1. Re diffusion along the Σ7 (21-30)[0001] symmetric tilt grain boundary in hcp Ru: RPBE (remark: the same calculation in r2SCAN missed its lab check; may depend on the cell's width) activation energy for migration of the Re interstitial or interstitialcy along [4-510] 3.51 eV